{"compound": "Mn₃Cr₂Te₈", "space_group": "P-3m1", "system": "(0001) facet, top layer a half-occupied layer of Cr, then 3 Te", "method": "r2SCAN+rVV10", "work function [eV]": 4.64}
{"compound": "Y₃P₂Se", "space_group": "P-3m1", "system": "(10-12) facet, top layer Y, then YP₂Se", "method": "r²SCAN", "surface energy [J/m²]": 0.78}
{"compound": "Mn(SO₄)₂", "space_group": "C2/m", "system": "(110) facet, top layer O, then O and S, from the bulk band edges", "method": "r2SCAN+U+rVV10", "electron affinity [eV]": 7.23}
{"compound": "stannite-type CuZn₂GaS₄", "system": "neutral Cu vacancy (VCu), under copper-rich conditions", "method": "r²SCAN", "defect formation energy [eV]": 0.93}
{"compound": "CaNiCoF₆", "space_group": "P4₂nm", "system": "(001) facet, top layer 2 F, then Ni and, on the other side, top layer 2 F, then Co", "method": "r2SCAN+U", "mean surface energy [J/m²]": 0.85, "empty surface states below conduction bottom [eV]": 0.88, "mean tensile surface stress averaged over directions [N/m]": -0.4}
{"compound": "NdBi2O4Br", "space_group": "P4/mmm", "system": "Nd vacancy", "method": "DD-RSH-CAM", "remark": "further charges may be stable; 4f levels left out", "transition level above valence band (+3/+2) [eV]": 0.06, "transition level below conduction band (+3/+2) [eV]": 2.61, "transition level above valence band (+2/+1) [eV]": 1.22, "transition level below conduction band (+2/+1) [eV]": 1.45, "transition level above valence band (+1/-3) [eV]": 1.33, "transition level below conduction band (+1/-3) [eV]": 1.35}
{"compound": "ordered Ga₀.₅Al₁.₅O₃", "space_group": "R-3", "system": "N substitutional on O (NO), on the 18f position with (x, y, z) = (0.01, 0.71, 0.37)", "method": "r2SCAN with HSE06 band edges", "remark": "further charges may be stable", "unpaired electrons (charge +3)": 0.00, "unpaired electrons (charge +2)": 1, "unpaired electrons (charge 0)": 1, "unpaired electrons (charge -1)": 0.00}
{"compound": "BaSn(AsO₄)₂", "space_group": "C2/m", "system": "(100) facet, top layer O, then O, from the bulk band edges", "method": "HSE06", "ionization potential [eV]": 9.94}
{"compound": "CaIrSi₃", "space_group": "I4mm", "system": "(101) facet, top layer Ca, then Si and, on the other side, top layer Si, then Si and Ir", "method": "r²SCAN", "mean surface energy [J/m²]": 1.21, "mean tensile surface stress averaged over directions [N/m]": 1.2}
{"compound": "ZrTe₃", "space_group": "P2₁/m", "system": "neutral Zr vacancy (VZr), under zirconium-rich conditions", "method": "r2SCAN+rVV10", "unrelaxed formation energy [eV]": 5.47, "change of net moment [μB]": 0.0}
{"compound": "La₃Ge₃Cl₂", "space_group": "C2/m", "system": "(100) facet, top layer Cl, then Cl and La", "method": "r2SCAN+rVV10", "outer atoms move out from slab middle (Cl) [Å]": -0.20}
{"compound": "Ir₂AuZn₃", "space_group": "Cmmm", "system": "(131) facet, top layer Ir₂AuZn₃, then Ir₂AuZn₃", "method": "r²SCAN", "work function [eV]": 5.04}
{"compound": "InGa₂Te₃", "space_group": "C2/m", "system": "In vacancy (VIn)", "method": "r2SCAN+rVV10 with HSE06 band edges", "remark": "further charges may be stable", "unpaired electrons (charge 0)": 1, "unpaired electrons (charge -1)": 0.00, "unpaired electrons (charge -3)": 0.00}
{"compound": "hashemite (BaCrO₄)", "system": "(001) facet, top layer O, then O and Ba", "method": "r²SCAN", "computed gap at face [eV]": 3.04}
{"compound": "La₁₂MgIn₃", "space_group": "P4/mmm", "system": "(114) facet, top layer La₁₂MgIn₃, then La₁₂MgIn₃", "method": "r²SCAN", "work function [eV]": 3.06}
{"compound": "AgSb₂F₁₂", "space_group": "P-1", "system": "(001) facet, top layer F, then F and SbF, from the bulk band edges", "method": "HSE06", "remark": "The electron affinity lies outside the usual range, so it may be wrong", "ionization potential [eV]": 11.67}